one NH3 molecule on free-standing monolayer h-BN with a ten-atom hole (two fused rings) whose 8 rim atoms each carry one H (the relaxed defect's two sides differ, and one is called the upper, at the transition state for passing through) was studied in r²SCAN+rVV10 (remark: a lower path may be missing), where its height of its centre of mass above the sheet's mid-plane equals -0.02 Å, its COM-to-defect-center distance projected onto the sheet plane equals 0.28 Å, its acute angle between the line from the molecule's N to the mean of its H and the sheet's normal equals 34 degrees, its net molecular charge (Bader) equals 0.01 e, its minimum N(molecule)–H(membrane) separation equals 2.21 Å and its shortest distance from the molecule's H to the sheet's H equals 2.02 Å.
one H2 molecule on free-standing monolayer 1H-MoS2 with one S vacancy in the upper face (in its physisorption well on the upper side) was studied in r²SCAN+rVV10 (remark: the molecule can also react with the sheet), where its height of its centre of mass above the sheet's mid-plane equals 3.81 Å, its COM-to-defect-center distance projected onto the sheet plane equals 0.02 Å, its acute angle between the molecule's axis and the sheet's normal equals 24 degrees, its net molecular charge (Bader) equals -0.01 e, its minimum H(molecule)–Mo(membrane) separation equals 3.83 Å and its minimum H(molecule)–S(membrane) separation equals 3.49 Å.